Calculated properties

Task: estimate the GGA-PBEsol result for an As interstitial defect in zincblende GaP (charge state -1) (remark: from a small supercell, whose images affect the defect strongly).
Answer: on-site spring constant k_min of arsenic in the most compliant direction 6.4 eV/Å², intermediate principal value of the onsite force-constant tensor Φii of the arsenic atom 10.3 eV/Å² and largest eigenvalue of the on-site force-constant matrix of As 16.1 eV/Å²